DFT (LDA) predicts that MoWNb₂S₈ (Pmm2) (remark: doubtful: it includes the strain energy of another functional's geometry) has an E_form of -1.14 eV per atom.
DFT-r2SCAN predicts that Ni₂NCl (P4̄m2) (remark: doubtful: it includes the strain energy of another functional's geometry) has an E_form of 0.00 eV per atom.
DFT-PBEsol predicts that ordered NaIn₀.₅Ga₀.₅ (F4̄3m) has an E_form of -0.09 eV per atom.
PET-OMAD-S (machine-learned potential) predicts that Mo4S3Se4Te (P3m1) (remark: doubtful: it includes the strain energy of another functional's geometry) has an E_form of -0.73 eV per atom.
DFT (LDA) predicts that NaInO (P4/mmm) has an E_form of -1.13 eV per atom.
DFT (LDA) predicts that CdMgAsCl (P-6m2) (remark: doubtful: it includes the strain energy of another functional's geometry) has an E_form of -0.71 eV per atom.
DFT-r2SCAN gives Sn₄Pb₂SSe₅ (Cm) an E_form of -0.50 eV per atom.
MACE-MPA-0 (machine-learned potential) predicts that Sn₂SrSi₂ (P3̄m1) has an E_form of -0.06 eV per atom.
DFT-r2SCAN gives LiCuS (P-42m) an E_form of -0.84 eV per atom.
DFT-PBEsol predicts that ZnCoOS (P3m1) has an E_form of -0.55 eV per atom.
PBE+D3(BJ) predicts that ZrMg₂GeO₆ (Pmm2) has an E_form of -2.37 eV per atom.
r2SCAN+rVV10 predicts that BiAgOCl₂ (Cmcm) (remark: doubtful: it includes the strain energy of another functional's geometry) has an E_form of -0.98 eV per atom.
PET-OMAD-S (machine-learned potential) gives VTi₂NbSi₄ (Pmmm) an E_form of -0.48 eV per atom.
SevenNet-0+D3(BJ) (machine-learned potential) predicts that ordered Cd₀.₂Hg₀.₈Te (I4̄m2) has an E_form of -0.16 eV per atom.
PET-OMAD-S (machine-learned potential) gives Mo2S3Te (P-6m2) (P3m1 order with 12% unlike pairs) (remark: doubtful: it includes the strain energy of another functional's geometry) an E_form of -0.74 eV per atom.
DFT-PBEsol gives PtCoFe₆ (P4/mmm) an E_form of -0.03 eV per atom.